First-principles data

an optimally tuned hybrid (PBE-based) run on Ag₂MgS₄Si (No. 31) finished: tuned short-range Fock exchange fraction α = 31.0 %, Wannier function spread (tuning orbital) = 2.03 Å²
an optimally tuned hybrid (PBE-based) run on Rb₂Sn₂Te₃ (No. 14) finished: tuned short-range Fock exchange fraction α = 30.9 %, Wannier function spread (tuning orbital) = 3.48 Å²
an optimally tuned hybrid (PBE-based) run on ordered Hf₀.₈₇₅Zr₀.₁₂₅O₂ (No. 119) finished: tuned short-range Fock exchange fraction α = 27.0 %, Wannier function spread (tuning orbital) = 1.13 Å²
an optimally tuned hybrid (PBE-based) run on AsCdP (No. 24) finished: tuned short-range Fock exchange fraction α = 23.3 %, Wannier function spread (tuning orbital) = 4.31 Å²